Computed values

According to HSE06 hybrid DFT, the (Si_Zr–La_Zr) defect complex in baddeleyite (zirconia) has a net magnetic moment of the defect with charge 0 of 1 Bohr magnetons and a net magnetic moment of the defect with charge -1 of 0 Bohr magnetons.
At the HSE06 hybrid DFT level, the (Zr_Hf–F_O) defect complex in o-hafnium oxide (#29) shows a net magnetic moment of the defect with charge +1 of 0 Bohr magnetons and a net magnetic moment of the defect with charge 0 of 1 Bohr magnetons.